With r2SCAN+rVV10, we obtain for Hf(MeCp)2Me(OMe) adsorbed on amorphous SiO2 with 2.1 OSiMe3 and 2.1 OH per nm² (coverage 0.69 per nm², intact) (remark: not checked against measurements; one small patch, and a learned potential made the glass; the surface is metastable, as it has a lower form) an E<sub>ad</sub> (negative values indicate attraction to the surface) of -1.09 eV.